First-principles data

rev-vdW-DF2 predicts that the reaction SiH3CH3* → CH3* + SiH3* on Sc/Si-terminated ScSi(010) (axes c < a < b) (remark: this method missed its lab check) has an activation barrier from the adsorbed reactant of 0.59 eV and an energy of the transition state relative to the gas-phase reactant of -0.50 eV. rev-vdW-DF2 predicts that Al(CH₂CHCH₂)I₂(a) → Al(CH₂CHCH₂)I(a) + I(a) on NiAl(110)-Al/Ni (remark: this method missed its lab check; a bond is so stretched that an adsorbate may be little more than its pieces) has an activation barrier from the adsorbed reactant of 0.15 eV.